Calculations on ScW2Al4 (I4/mmm) with GGA-PBEsol yield a magnetic moment of 0.00 μB/atom. Calculations on BaZnOSe (Cmcm) with HSE06 hybrid DFT yield a magnetic moment of 0.00 μB/atom. Calculations on Ca2HoZn3 (P4/mmm) with r2SCAN meta-GGA (remark: 4f moments left out) yield a magnetic moment of 0.00 μB/atom. Calculations on LiNiNbO4 (P4322) with r2SCAN+U (remark: the magnetic order is undecided) yield a magnetic moment of 0.29 μB/atom. With r2SCAN meta-GGA, we obtain for GdCu4Ga (Cmmm) a magnetic moment of 0.00 μB/atom. Calculations on BaSnO2 (P21/c) with HSE06 hybrid DFT yield a magnetic moment of 0.00 μB/atom. Calculations on Ca3LaGe2 (Pmc21) with GGA-PBEsol yield a magnetic moment of 0.00 μB/atom. With r2SCAN meta-GGA, we obtain for Sr2Bi2O5 (P21/m) a magnetic moment of 0.00 μB/atom. With GGA-PBEsol, we obtain for Y3AuAl3 (C2/m) a magnetic moment of 0.00 μB/atom. Calculations on InTaO3 (C2/m) with r2SCAN+rVV10 yield a magnetic moment of 0.00 μB/atom. Calculations on Ba2Ni2Cu (R-3m) with r2SCAN+rVV10 yield a magnetic moment of 0.00 μB/atom. With r2SCAN meta-GGA, we obtain for AcPtAl (Pnma) a magnetic moment of 0.00 μB/atom. With r2SCAN meta-GGA, we obtain for Sc3As2Te (C2/m) a magnetic moment of 0.00 μB/atom. Calculations on Cs2Ce2Te5 (Cmce) with r2SCAN+rVV10 yield a magnetic moment of 0.00 μB/atom. With HSE06 hybrid DFT, we obtain for Ca2HgZnS4 (I-42m) a magnetic moment of 0.00 μB/atom. With r2SCAN+U, we obtain for MnInTeO6 (Pc) (remark: the magnetic order is undecided) a magnetic moment of 0.00 μB/atom.